Computed values

reaction Ru(CH2CHCHCH2)(PhEt)* → Ru(cyclo[C(CH2CH2)CHCHCHCHCH])(CH2CHCHCH2)* + H* on Ru(10-15), PhEt: ethylbenzene / r2SCAN+rVV10//rev-vdW-DF2 (remark: the same calculation in rev-vdW-DF2 missed its lab check; DFT didn't follow the whole path; further bonds break past the saddle) / activation barrier from the adsorbed reactant 0.69 eV / energy of the transition state relative to the gas-phase reactant -4.39 eV
gaseous PO2I, name: iododioxophosphorus / ωB97M-V without VV10//ωB97X-D3(BJ) / dipole moment 3.13 D
wz-Al0.67Sc0.33N with a cation-site B concentration of 4.17%, stress-free, single Al30Sc16B2N48 special quasirandom structure, lowest-barrier path found without constraints for polarization reversal in 48 formula units / HSE06 on r2SCAN+rVV10 geometries / calculated band gap (at the transition state) 3.68 eV
gas-phase Cl-loss channel [CFClBrI]⁺ → [CFBrI]⁺ + Cl / ωB97M-V//ωB97X-D3(BJ) (remark: not checked against measurements) / dissociation energy at 0 K 1.24 eV
gas-phase dissociation BMeBr2 → BMeBr + Br / CCSD(T)//ωB97X-D3(BJ) (remark: not checked against measurements) / bond dissociation energy at 0 K 4.35 eV
the gas-phase dissociation Te(NMe2)⁻ → Te + NMe2⁻ / ωB97M-V//ωB97X-D3(BJ) (remark: not checked against measurements) / dissociation energy at 0 K 2.98 eV
amorphous InGaZnO4, Ga atom (neighbours O at 1.79, 1.85 and 1.90 Å; nearest metal Ga at 3.00 Å; 1.89 Å from the defect) with the most spin in its sphere at an O vacancy (charge +1; the missing O was bonded to 1 In, 1 Ga and 2 Zn; nearest metals Ga at 1.9 Å, Zn at 2.2 Å, Zn at 2.3 Å, In at 2.4 Å and Zn at 3.3 Å) / HSE06 on r2SCAN geometries (remark: not checked against measurements; a learned potential made the glass; it may ionize in a larger cell; this method's Ga and In couplings were 30 to 70% too small in two measured radicals; the isotropic part lacks core polarization; this form is never the stable one in HSE06) / isotropic ⁶⁹Ga hyperfine coupling 1665 MHz / principal ⁶⁹Ga hyperfine value (smallest in size) 1596 MHz / principal ⁶⁹Ga hyperfine value (middle in size) 1599 MHz / principal ⁶⁹Ga hyperfine value (largest in size) 1801 MHz
e + CoO(OH) → O + Co(OH)+ + 2e (dissociative ionization, gas phase) / PBE0-D3(BJ)//ωB97X-D3(BJ) (remark: not checked against measurements) / thermochemical threshold energy at 0 K 12.31 eV
the aqueous cleavage of the Si-O bond of Si(OH)2-O in the ring Si(OH)2O(SiH2O) (a cluster model of strained SiO2) by HF2⁻, 3 further explicit waters, etchant at 1 mol/L, associative path / LC-ωPBE-D3(BJ)/SMD//B3LYP-D4 (remark: this method missed its lab check) / Gibbs energy barrier at 25 °C (largest rise from the reactants or any minimum reached first) 26.7 kJ/mol / log10 of the Eyring rate per bond in s⁻¹ (25 °C, 1 mol/L of etchant) 8.1
amorphous oxide with a metal composition of In:Ga:Zn = 3:1:1, O atom (of a hydroxyl; neighbours Ga at 1.94 Å (which has 4 O), Zn at 2.06 Å (4 O); H at 0.972 Å; 0.97 Å from the defect) at interstitial H (charge +1; as a hydroxyl; nearest metals Ga at 2.4 Å, Zn at 2.7 Å, Zn at 2.8 Å, Zn at 2.9 Å and Ga at 3.0 Å) / HSE06 on r2SCAN geometries (remark: such values missed their lab check; a learned potential made the glass; the sign means little, as η is near 1) / quadrupole coupling C_Q of ¹⁷O -6.21 MHz / field-gradient asymmetry η 0.90
amorphous oxide with a metal composition of In:Ga:Zn = 5:1:6, O atom (bonded to 2 In and 2 Zn; 3.01 Å from the defect) at interstitial H (charge -1; as H on metal; nearest metals In at 1.8 Å, Zn at 2.2 Å, Zn at 2.5 Å, Zn at 3.2 Å and In at 3.3 Å) / r2SCAN (remark: such values missed their lab check; a learned potential made the glass; usually not the lowest form at this charge) / quadrupole coupling C_Q of ¹⁷O 2.66 MHz / field-gradient asymmetry η 0.69
polar orthorhombic (Pca21) Hf0.5Zr0.5O2 with W on 6.25% of the cation sites and compensating vacancies on 3.12% of the cation sites, stress-free, one quasi-random Zr15Hf14W2O64 cell / HSE06 (remark: not checked against measurements) / mean optical permittivity 4.60
monoclinic hafnia (P21/c), H_{i}-V_{O} pair, charge -2, spin 1/2, on the O site with 4 Hf at a mean 2.20 Å, about C1 symmetry, nucleus: Hf with 1 H at 1.96 Å and 6 O at 2.10 to 2.31 Å, 3.22 Å from the atom with the most spin / r2SCAN on HSE06 geometries / net spin on the atom (in its Voronoi cell) 0.149 electrons
amorphous In2O3, In atom (with a share of the trapped electrons; neighbours O at 2.10, 2.17, 2.25, 2.28 and 2.37 Å; nearest metal In at 2.94 Å; 5.31 Å from the defect) at interstitial H (charge -1; as a hydroxyl; nearest metals In at 2.5 Å, In at 2.5 Å, In at 2.6 Å, In at 2.8 Å and In at 2.8 Å) / r2SCAN (remark: such values missed their lab check, which had only other elements; a learned potential made the glass; it may ionize in a larger cell; metals trap two of the electrons, and in HSE06 such forms are almost never as stable as charge +1; includes a lasting rearrangement of the glass) / quadrupole coupling C_Q of ¹¹⁵In 217 MHz / field-gradient asymmetry η 0.56
gas-phase reaction TaCl3(NMe2)2 → TaCl2(NMe2)2 + Cl / PBE0-D3(BJ) / bond dissociation enthalpy at 298 K 371.6 kJ/mol / reaction entropy at 298 K and 1 bar 133 J/(mol K)
ZrTi2O (Cmmm), axes c < a < b / r2SCAN / lattice constant a 4.667 Å / lattice constant b 8.395 Å / lattice constant c 3.023 Å
amorphous GeS2, reaction Ge-S + H2O → Ge-OH + H-S of one molecule with one Ge-S bond, at one 2.15 Å bond picked for a low transition state, with the attacked Ge bonded to 3 S, and the leaving S to 2 Ge at an angle of 105° to the bond, with the molecule beside it, before it reacts / r2SCAN+rVV10 (remark: a learned potential made the glass) / distance from the attacked Ge to the leaving S 2.19 Å / distance from the attacked Ge to the molecule's O 1.94 Å / distance from the molecule's O to the transferred H 0.99 Å / distance from the leaving S to the transferred H 3.43 Å
BHOH* → BH* + OH* on Mo(111) / RPBE//rev-vdW-DF2 (remark: not checked against measurements) / reaction energy (each species adsorbed separately) -0.16 eV
sapphire (Al2O3), bismuth incorporated on the aluminum sublattice, in its lowest form at each charge / HSE06 (remark: not checked against measurements) / change in formation energy at a hydrostatic volume change of -1.5% (charge +2, Fermi level at the valence band top) 330 meV / change in formation energy at a hydrostatic volume change of +1.5% (charge +2, Fermi level at the valence band top) -321 meV / change in formation energy at -2% biaxial strain in the (001) plane (charge +2, Fermi level at the valence band top) 856 meV / change in formation energy at +2% biaxial strain in the (001) plane (charge +2, Fermi level at the valence band top) -382 meV / change in formation energy at -1% strain under uniaxial stress along [100] (charge +2, Fermi level at the valence band top) 149 meV / change in formation energy at +1% strain under uniaxial stress along [100] (charge +2, Fermi level at the valence band top) -69 meV
antiparallel HfS2 homobilayer with the stacking sequence AbC AcB, bottom-up stacking notation, uppercase anions, clamped-ion calculation with symmetric dual-gate doping and 300 K carriers, vacuum potentials extrapolated to the plane halfway between the outermost atoms and taken as top minus bottom / r2SCAN+rVV10 (remark: this method missed its lab check) / electrostatic potential step with 3×10¹³ holes per cm² 14.3 mV / electrostatic potential step with 1×10¹³ holes per cm² 18.6 mV / electrostatic potential step with 0.3×10¹³ holes per cm² 25.2 mV / electrostatic potential step with no carriers 33.1 mV / electrostatic potential step with 0.3×10¹³ electrons per cm² 21.4 mV / electrostatic potential step with 1×10¹³ electrons per cm² 11.6 mV
wet-etch step in which liquid water breaks the Si-H bond of the silicon model cluster Si(SiH3)F2-H, associative reaction in pure water with 3 more waters included explicitly / r2SCAN-D4/SMD//B3LYP-D4 (remark: this method missed its lab check) / Gibbs energy barrier at 25 °C (largest rise from the reactants or any minimum reached first) 38.8 kJ/mol / log10 of the Eyring rate per bond in s⁻¹ (25 °C, in pure water) 6.0
the gas-phase dissociative ionization e⁻ + Sn(OH)(dmap) → Sn(OH)⁺ + dmap + 2 e⁻, dmap: 1-dimethylamino-2-propoxo / r2SCAN-D4//ωB97X-D3(BJ) (remark: not checked against measurements) / thermochemical threshold energy at 0 K 10.66 eV
reaction Ta((CH3)3CN)(NH)* → Ta((CH3)3CN)N* + H* on N-terminated ε-TaN(10-11) / rev-vdW-DF2 / N-H distance in the transition state (breaking bond) 1.46 Å / magnitude of the transition state's imaginary frequency (rigid slab) 1347 cm-1 / net Bader charge on the adsorbate in the transition state -0.61 e / zero-point correction to the forward barrier -0.17 eV
Ni2ZrSi2 (I4/mmm) / r2SCAN (remark: not checked against measurements) / Fermi surface area summed over both spins 31.6 Å⁻² / mean Fermi velocity 5.63 ×10⁵ m/s / density of states at the Fermi level 0.511 states/(eV atom)
MoO2Br2 + SiH2Cl2 → MoH(O)2Br + SiHBrCl2 (gas-phase ligand exchange) / PBE0-D3(BJ)//ωB97X-D3(BJ) (remark: not checked against measurements) / reaction enthalpy at 298 K 48.4 kJ/mol
gas-phase reaction Si(NMe2)3(NSi2H6) → Si(NMe2)3 + NSi2H6, NSi2H6: disilylamido / a collision-limit estimate on ωB97M(2)//PBE0-D3(BJ) (remark: not checked against measurements) / log10 of an upper bound on the high-pressure rate constant in s⁻¹ (200 °C) -34.7 / log10 of an upper bound on the high-pressure rate constant in s⁻¹ (300 °C) -25.0 / log10 of an upper bound on the high-pressure rate constant in s⁻¹ (400 °C) -18.2
gas-phase reaction HfCp(NMe2)3 + NH3 → Hf(NH2)(NMe2)3 + CpH / PBE0-D3(BJ) / magnitude of the transition state's imaginary frequency 818 cm-1 / N-H distance in the transition state (breaking bond) 1.493 Å / Hf-C distance in the transition state (breaking bond) 3.887 Å / C-H distance in the transition state (forming bond) 1.283 Å / Hf-N distance in the transition state (forming bond) 2.157 Å
PdTeI (P42/mmc), crystal structure from r2SCAN / LAK + Boltzmann transport with a constant mean free path (remark: not checked against measurements; without dispersion, so weakly bound layers or chains may lie too far apart) / transverse orbital magnetoresistance Δρ/ρ (averaged over three axes, with field times mean free path at 100 T nm) 1.1 % / transverse orbital magnetoresistance Δρ/ρ (averaged over three axes, with field times mean free path at 1000 T nm) 42 % / longitudinal orbital magnetoresistance Δρ/ρ (averaged over three axes, with field times mean free path at 100 T nm) 0.78 % / longitudinal orbital magnetoresistance Δρ/ρ (averaged over three axes, with field times mean free path at 1000 T nm) 15 %
decomposition of SiHCl2* to SiHCl* and Cl* on the Sc/Si-terminated (010) surface of ScSi indexed with c < a < b / harmonic transition-state theory on RPBE//rev-vdW-DF2 (remark: the program warned about an electronic state; no saddle was found on the path; a reactant or product has no intact minimum; further bonds break past the saddle) / log10 of the backward rate constant in s⁻¹ (300 °C, per site at unit coverages) 4.9
a parallel bilayer of BN in Ab Bc stacking, at -4% biaxial strain, sites lettered from the bottom, anions in capitals / r2SCAN+rVV10 (remark: not checked against measurements) / interlayer spacing between the facing atomic planes 3.280 Å / electrostatic potential step (vacuum above minus below) 94.7 mV / interlayer shear mode of rigid layers 34.5 cm-1 / interlayer breathing mode of rigid layers 88.5 cm-1 / mean electrostatic potential at the upper layer's atoms minus the lower's 93.0 mV / electron transfer from the lower layer to the upper -2.51 ×10¹² cm⁻²
H at an O vacancy site in amorphous In Ga oxide with In and Ga in the atomic ratio 2:1, mean value over the sites / HISS (remark: a learned potential made the glass; not checked against measurements; in r2SCAN it would probably ionise first at some sites) / lowest single-hop barrier (charge +1, H moves among the metals) 1.81 eV / lowest single-hop barrier (charge +1, from H on metal to a hydroxyl) 1.50 eV
Si-Si bond cleavage in Si(OH)3-SiH3 (a cluster model of silicon) by HF in aqueous solution, 4 extra explicit H2O, [etchant] = 1 M, associative pathway / r2SCAN-D4/SMD//B3LYP-D4 (remark: this method missed its lab check) / Gibbs energy barrier at 25 °C (largest rise from the reactants or any minimum reached first) 63.6 kJ/mol / log10 of the Eyring rate per bond in s⁻¹ (25 °C, 1 mol/L of etchant) 1.7